DFT results

With r2SCAN0, we obtain for Ag₂KSbS₃ (P1̄, No. 2) a calculated smallest direct gap of 3.63 eV.